First-principles data

1. hydroxylated α-Al2O3(0001) termination with 15.3 μ-OH/nm², Al atom (bonded to 3 O and Al of the surface) of the adsorbed product of the step O-H* + (O)2AlCl* → (O)3Al* + HCl (earlier: AlCl3 monomer binds at O-H and loses Cl as HCl, then the grafted group loses Cl as HCl to another O-H), adsorbed at an areal density of 0.73/nm²: HSE06 ΔSCF on r2SCAN+rVV10 geometries (remark: not checked against measurements; the product may have lower forms) Al 2p3/2 core-level shift with respect to Al bound to 3 Cl atoms in gaseous AlCl3 -5.27 eV